{"compound": "Y₄Rh₉Ge₅", "space_group": "R-3m, #166", "system": "(10-11) slab, terminated by half a layer of Rh over Y, Rh and Y", "method": "r2SCAN", "azimuthally averaged tensile surface stress [N/m]": 1.5}
{"compound": "ScAlGe", "space_group": "Cmcm, #63", "system": "(130) slab, terminated by Ge over Sc", "method": "r2SCAN", "azimuthally averaged tensile surface stress [N/m]": 1.9}
{"compound": "Cu₂AuGaTe₄", "space_group": "I-42m, #121", "system": "(001) slab, terminated by half a layer of Cu over 2 Te", "method": "r2SCAN+rVV10", "azimuthally averaged tensile surface stress [N/m]": 0.3}
{"compound": "CaBiO(PO₄)", "space_group": "P-1, #2", "system": "(001) slab, terminated by O over Bi", "method": "r2SCAN", "azimuthally averaged tensile surface stress [N/m]": -0.6}
{"compound": "HoZn₃", "space_group": "Pnma, #62", "system": "(101) slab, terminated by Zn over Ho", "method": "r2SCAN", "azimuthally averaged tensile surface stress [N/m]": 0.5}
{"compound": "Ag₂CrTe₄", "space_group": "Imma, #74", "system": "(010) slab, terminated by half a layer of Ag over Te", "method": "r2SCAN+rVV10", "azimuthally averaged tensile surface stress [N/m]": -0.1}
{"compound": "Cu₄P₃Se₄", "space_group": "P-1, #2", "system": "(011) slab, terminated by Se over Cu", "method": "r2SCAN", "azimuthally averaged tensile surface stress [N/m]": 0.1}
{"compound": "ZrRhSi", "space_group": "Pnma", "system": "(101) surface, ending in ZrSi over Zr", "method": "r2SCAN", "azimuthally averaged tensile surface stress [N/m]": 1.2}
{"compound": "L21 Ni₂MnSb", "system": "(100) slab, terminated by half a layer of MnSb over 2 Ni", "method": "r2SCAN", "azimuthally averaged tensile surface stress [N/m]": 0.5}
{"compound": "Ni₃Pt₄Sn", "space_group": "I4/mmm, #139", "system": "(101) slab, terminated by half a layer of Sn over Pt", "method": "r2SCAN", "azimuthally averaged tensile surface stress [N/m]": 2.4}
{"compound": "Fe₅SiB₂", "space_group": "I4/mcm, #140", "system": "(101) slab, terminated by half a layer of Si over Fe", "method": "r2SCAN", "azimuthally averaged tensile surface stress [N/m]": 2.3}
{"compound": "LaIr₂Ge₂", "space_group": "P4/nmm, #129", "system": "(100) slab, terminated by LaIr₂Ge₂ over LaIr₂Ge₂", "method": "r2SCAN", "azimuthally averaged tensile surface stress [N/m]": 2.4}
{"compound": "D1a WNi₄", "system": "(121) slab, terminated by WNi₄ over WNi₄", "method": "r2SCAN", "azimuthally averaged tensile surface stress [N/m]": 3.0}
{"compound": "Rh₃Bi₂Se₂", "space_group": "C2/m, #12", "system": "(001) slab, terminated by 2 Se over RhBi", "method": "r2SCAN", "azimuthally averaged tensile surface stress [N/m]": 0.8}
{"compound": "SrZn2F6", "space_group": "P-31m", "system": "(10-10) surface, ending in 2 F over Zn", "method": "r2SCAN", "azimuthally averaged tensile surface stress [N/m]": 0.5}
{"compound": "DySe", "space_group": "Fm-3m", "system": "(110) surface, ending in half a plane of DySe over DySe", "method": "r2SCAN", "azimuthally averaged tensile surface stress [N/m]": 1.0}